DFT results

Compound  System  Theory  Remark  Result
amorphous In-Zn-O with In:Zn = 1:3  O atom (bonded to 1 In and 3 Zn; 2.36 Å from the defect) at interstitial H (charge -1; as H on metal; nearest metals Zn at 1.6 Å, Zn at 1.9 Å, In at 2.2 Å, Zn at 3.0 Å and Zn at 3.1 Å)  LAK on r2SCAN geometries  such values missed their lab check; a learned potential made the glass; usually not the lowest form at this charge  ¹⁷O C_Q 2.58 MHz
amorphous In-Ga-Zn oxide (In:Ga:Zn = 4:1:1)  O atom (bonded to 3 In and 1 Zn; 3.33 Å from the defect) at an O vacancy (charge 0; the missing O was bonded to 2 In and 1 Ga; nearest metals Ga at 1.6 Å, In at 1.8 Å, In at 2.5 Å, In at 3.3 Å and In at 3.5 Å)  HSE06 on r2SCAN geometries  such values missed their lab check; a learned potential made the glass; the sign means little, as η is near 1  ¹⁷O C_Q -2.45 MHz
amorphous In-Ga-Zn oxide (In:Ga:Zn = 5:1:6)  O atom (bonded to 3 In and 1 Ga; 2.99 Å from the defect) at interstitial H (charge -1; as a hydroxyl; nearest metals Zn at 2.6 Å, In at 2.7 Å, Ga at 2.8 Å, In at 2.9 Å and In at 2.9 Å)  DFT-r2SCAN  such values missed their lab check; a learned potential made the glass; it may ionize in a larger cell; metals trap two of the electrons, and in HSE06 such forms are almost never as stable as charge +1  ¹⁷O C_Q -1.77 MHz; EFG asymmetry parameter η 0.82
amorphous Ga-Zn oxide (Ga:Zn = 1:1)  O atom (bonded to 2 Ga and 2 Zn; 2.84 Å from the defect) at an O vacancy (charge 0; the missing O was bonded to 1 Ga and 2 Zn; nearest metals Ga at 1.5 Å, Zn at 1.6 Å, Zn at 1.8 Å, Zn at 2.9 Å and Zn at 3.8 Å)  HSE06 on r2SCAN geometries  such values missed their lab check; a learned potential made the glass  ¹⁷O C_Q 3.06 MHz
amorphous Ga-Zn-O with Ga:Zn = 1:2  O atom (bonded to 1 Ga and 2 Zn; 3.69 Å from the defect) at an O vacancy (charge +2; the missing O was bonded to 2 Ga and 2 Zn; nearest metals Zn at 2.1 Å, Ga at 2.2 Å, Ga at 2.5 Å, Zn at 2.6 Å and Zn at 3.1 Å)  HSE06 on r2SCAN geometries  such values missed their lab check; a learned potential made the glass; includes a lasting rearrangement of the glass  ¹⁷O C_Q 5.19 MHz
amorphous In-Ga-Zn-O (In:Ga:Zn = 5:1:3)  O atom (bonded to 2 In and 2 Zn; to 2 In and 1 Zn without the defect; 2.51 Å from the defect) at an O vacancy holding two H (charge 0; as two H on metals; the missing O was bonded to 2 In and 2 Zn; nearest metals In at 2.1 Å, Zn at 2.3 Å, In at 2.4 Å, Zn at 2.6 Å and Zn at 3.7 Å)  LAK on r2SCAN geometries  such values missed their lab check; a learned potential made the glass  ¹⁷O C_Q 2.34 MHz
amorphous In-Ga-O with In:Ga = 1:2  O atom (bonded to 2 In and 1 Ga; to 2 In and 2 Ga without the defect; 3.98 Å from the defect) at interstitial H (charge -1; as a hydroxyl; nearest metals Ga at 2.4 Å, Ga at 2.5 Å, Ga at 2.6 Å, Ga at 2.6 Å and In at 2.8 Å)  HSE06 on r2SCAN geometries  such values missed their lab check; a learned potential made the glass; metals trap two of the electrons, and in HSE06 such forms are almost never as stable as charge +1; includes a lasting rearrangement of the glass; the sign means little, as η is near 1  ¹⁷O C_Q 3.91 MHz
amorphous In-Ga-Zn oxide (In:Ga:Zn = 1:2:1)  O atom (bonded to 2 Ga and 1 Zn; 3.90 Å from the defect) at an O vacancy (charge +2; the missing O was bonded to 2 In, 1 Ga and 1 Zn; nearest metals Ga at 2.1 Å, In at 2.3 Å, Zn at 2.6 Å, In at 3.1 Å and Zn at 3.3 Å)  LAK on r2SCAN geometries  such values missed their lab check; a learned potential made the glass  ¹⁷O C_Q 5.50 MHz
amorphous Ga₂O₃  O atom (bonded to 3 Ga at 1.86 to 1.96 Å), non-defective cell, melt-quench realization 6  DFT-r2SCAN  such values missed their lab check; a learned potential made the glass  ¹⁷O C_Q 5.96 MHz; EFG asymmetry parameter η 0.82
amorphous Ga-Zn-O with Ga:Zn = 5:1  O atom (bonded to 3 Ga at 1.88 to 1.94 Å), non-defective cell, melt-quench realization 3  HSE06 on r2SCAN geometries  such values missed their lab check; a learned potential made the glass  ¹⁷O C_Q 5.70 MHz
amorphous In-Ga oxide (In:Ga = 2:1)  O atom (bonded to 2 In and 1 Ga; 3.93 Å from the defect) at interstitial H (charge -1; as a hydroxyl; nearest metals In at 2.1 Å, In at 2.4 Å, In at 2.4 Å, In at 2.7 Å and In at 2.8 Å)  LAK on r2SCAN geometries  such values missed their lab check; a learned potential made the glass; the structure isn't a minimum in HSE06; it may ionize in a larger cell; metals trap two of the electrons, and in HSE06 such forms are almost never as stable as charge +1  ¹⁷O C_Q 3.99 MHz
amorphous In-Zn-O with In:Zn = 1:5  O atom (bonded to 1 In and 3 Zn; 3.45 Å from the defect) at an O vacancy (charge 0; the missing O was bonded to 1 In and 3 Zn; nearest metals Zn at 1.6 Å, Zn at 2.1 Å, Zn at 2.3 Å, In at 2.6 Å and Zn at 3.3 Å)  HSE06 on r2SCAN geometries  such values missed their lab check; a learned potential made the glass; the sign means little, as η is near 1  ¹⁷O C_Q 2.35 MHz
amorphous In-Ga-Zn oxide (In:Ga:Zn = 3:1:1)  O atom (bonded to 2 In and 2 Zn; to 2 In and 1 Zn without the defect; 3.59 Å from the defect) at interstitial H (charge -1; as H on metal; nearest metals Ga at 1.8 Å, In at 1.9 Å, Zn at 3.0 Å, In at 3.4 Å and In at 3.4 Å)  LAK on r2SCAN geometries  such values missed their lab check; a learned potential made the glass; usually not the lowest form at this charge  ¹⁷O C_Q 4.07 MHz
amorphous In-Ga-Zn-O (In:Ga:Zn = 1:3:6)  O atom (of a hydroxyl; neighbours Zn at 1.96 Å (which has 5 O), Ga at 2.07 Å (4 O), Zn at 2.09 Å (4 O); H at 0.995 Å; 1.0 Å from the defect) at interstitial H (charge -1; as a hydroxyl; nearest metals Zn at 2.4 Å, In at 2.6 Å, Ga at 2.6 Å, Ga at 2.6 Å and Zn at 2.7 Å)  LAK on r2SCAN geometries  such values missed their lab check; a learned potential made the glass; metals trap two of the electrons, and in HSE06 such forms are almost never as stable as charge +1  ¹⁷O C_Q -3.84 MHz; EFG asymmetry parameter η 0.18
amorphous Ga-Zn oxide (Ga:Zn = 2:1)  O atom (bonded to 3 Ga; 2.99 Å from the defect) at an O vacancy (charge 0; the missing O was bonded to 3 Ga; nearest metals Ga at 1.4 Å, Ga at 1.5 Å, Ga at 2.8 Å, Ga at 3.4 Å and Ga at 3.6 Å)  LAK on r2SCAN geometries  such values missed their lab check; a learned potential made the glass; includes a lasting rearrangement of the glass  ¹⁷O C_Q 6.13 MHz
amorphous In-Ga-Zn oxide (In:Ga:Zn = 2:1:1)  O atom (bonded to 2 In, 1 Ga and 1 Zn at 1.89 to 2.43 Å), defect-free, quenched sample 8  HSE06 on r2SCAN geometries  such values missed their lab check; a learned potential made the glass  ¹⁷O C_Q -2.95 MHz